formula, space group, case, functional, remark, result, experiment
Pb2SSe, P4mm, "(110) surface, 18.4 Å film", LDA, -, VBM depth below vacuum 4.82 eV, -
Cu2O, Pn-3m, "(111) surface, 12.4 Å film", HSE03, -, CBM depth below vacuum 4.00 eV, Cu2O (Pn-3m): electron affinity 3.1 eV (approximate value)
ZnSnN2, P-6m2, -, GGA-PBE, -, unit cell dimension a 3.667 Å; c lattice constant 4.524 Å; ρ_calc 6.684 g/cm³; mean nearest-neighbour distance 2.117 Å; shortest nearest-neighbor distance 2.117 Å, -
(001)-oriented rocksalt HfC surface, #225, 9.3 Å film, GGA-PBE, -, surface energy per unit area 1.74 J/m2, "HfC (phase not stated): mean surface energy 1.825 J/m² (1773 K, multiphase equilibrium)"
CuAl5O8, Pmna, -, GGA-PBEsol, -, bulk elastic modulus 214 GPa, -
As1 In2 P1, -, "(11-20)-oriented slab, about 10 Å thick ({110} on the underlying cubic axes)", GGA-PBEsol, -, unit cell dimension a 6.773 Å; lattice constant b 6.851 Å; mean nearest-neighbour distance 2.688 Å; thickness d from the bottommost to the topmost atom 7.723 Å, -
(11-20)-oriented C1 Si3 surface, #160, 8.2 Å film, r²SCAN, -, "near-Fermi-level density of states (DOS, window half-width ≈ 0.2 eV) 0.208 states/eV per atom", -
S4 Ti1 Zr1, #164, "neutral Zr monovacancy, 24-atom cell, from the pure elements", PET-OMat-S (machine-learned potential), doubtful: it includes the strain energy of another functional's geometry, defect formation energy 8.46 eV, -
HfZr3CN3, P3m1, "P substituting for C, 1 in 4", PET-MAD-S 1.6 (machine-learned potential), -, substitutional energy 0.92 eV, -
(010)-oriented O4 Ru1 W1 surface, #65, 13.7 Å film, GGA-PBEsol, -, "near-Fermi-level density of states (DOS, window half-width ≈ 0.2 eV) 0.464 states/eV per atom", -
VInB2O6, R-3, "Pb substituting for V, 1 in 4", revPBE, doubtful: it includes the strain energy of another functional's geometry, substitutional energy 3.70 eV, -
Mo2 S3 Te1, #156, -, r²SCAN+D3(BJ), -, unit cell dimension a 3.254 Å; c lattice constant 12.75 Å, -
H1 Li1, #225, -, GGA-PBEsol, -, unit cell dimension a 3.980 Å; ρ_calc 0.838 g/cm³; mean nearest-neighbour distance 1.990 Å; shortest nearest-neighbor distance 1.990 Å, "a = 4.085 Å (rock salt, X-ray diffraction), density 0.77 g/cm³ (rock salt, X-ray density)"
Al1 In2 N4 Sc1, #8, -, PET-OMAD-S+D3(BJ) (machine-learned potential), -, bulk elastic modulus 154 GPa, -
(11-20)-oriented Li1 O2 V1 surface, #166, 8.3 Å film, r²SCAN, doubtful: it includes the strain energy of another functional's geometry, surface energy per unit area 1.15 J/m2, -
Ge3 N8 Si3, #44, "C dopant on a N site (site 4 of 4), 1 in 16", GGA-PBEsol, doubtful, net μ_spin per cell 0.496 Bohr magnetons; maximum site-projected spin moment 0.121 Bohr magnetons, -
TiMoAg2Al4, P4/mmm, "W substituting for Mo, 1 in 4", GGA-PBEsol, -, "near-Fermi-level density of states (DOS, window half-width ≈ 0.4 eV) 0.654 states/eV per atom; DOS spin polarization near EF 13.66 %; net μ_spin per cell 7.404 Bohr magnetons; maximum site-projected spin moment 0.793 Bohr magnetons", -
(110)-oriented N2 Ti1 Zr1 surface, #123, 8.9 Å film, GGA-PBEsol, -, work function Φ 2.16 eV, -
Pt1 Se4 Sn1, #10, "nanosheet, 2 layers", rev-vdW-DF2, -, CBM depth below vacuum 4.82 eV, -
(100)-oriented Al4 F3 N3 surface, #5, 4.1 Å film, GGA-PBE, -, mean nearest-neighbour distance 1.874 Å; slab thickness between the outermost nuclei 3.173 Å; shortest nearest-neighbor distance 1.821 Å, -
Cu2 S4 W1, #111, "nanosheet, 2 layers", optB88-vdW, -, energy of cleavage 0.36 J/m2, -
SrPbNb2O6, P4/mmm, "Bi substituting for Pb, 1 in 4", RPBE, doubtful: it includes the strain energy of another functional's geometry, substitutional energy 2.12 eV, -
(0001)-oriented Mo1 Si1 Sn1 surface, #153, 4.7 Å film, GGA-PBEsol, -, surface energy per unit area 1.31 J/m2, -
BiSb3Se2Te4, Pm, "sheet, 2 layers", HSE06@PBE, doubtful, VBM depth below vacuum 4.62 eV, -